DFT results

compound & space group & method & energy relative to the P21/m structure [meV/atom] \\
\hline
AuAg & Pm-3m & PET-MAD-S 1.6 (machine-learned potential) & 33.42 \\